DFT results

At the anisotropic Eliashberg theory in r2SCAN level, Ti3C2P (space group P63/mmc) shows a superconducting temperature by anisotropic Eliashberg theory in r2SCAN, with any correction for spin-orbit coupling of 0.5 K.
According to r2SCAN, Rh$_4$Pd$_2$In$_2$C (space group I4/mmm) has a magnetic moment of 0.08 μB per atom.
At the AMSET without the carriers' screening of phonons (r2SCAN's bands fitted to HSE06's, with spin-orbit coupling) level, Ag$_2$MgGeS$_4$ (space group I$\bar{4}$) shows a mobility of electrons at 900 K by AMSET of 40 cm²/(V s), a peak power factor with electrons at 900 K by AMSET of 4.5 μW/(cm K²), a Seebeck coefficient with 10¹⁹ electrons per cm³ at 900 K by AMSET of -257 μV/K, a peak figure of merit with electrons at 900 K for an assumed lattice of 0.33, a mobility of electrons at 900 K by AMSET along the second-best axis of 38 cm²/(V s) and a rate at which polar phonons scatter electrons in the pure crystal at 900 K of 144.7 per ps.
According to Boltzmann equation in the hybrid HSE06, BaTi(PO$_4$)$_2$ (space group C2/c) (temperature: 300) has a mean lattice thermal conductivity in HSE06 at 300 K of 1.73 W/(m K), a lattice thermal conductivity in its worst direction at 300 K by the Boltzmann equation in HSE06 of 1.08 W/(m K), a ratio of the best direction's lattice thermal conductivity to the worst's at 300 K by the Boltzmann equation in HSE06 of 2.28, a mean width of the phonons, as a share of their frequency, at 300 K by the Boltzmann equation in HSE06 of 3.87 % and a share of the lattice thermal conductivity that is tunnelling between modes at 300 K by the Boltzmann equation in HSE06 of 25.60 %.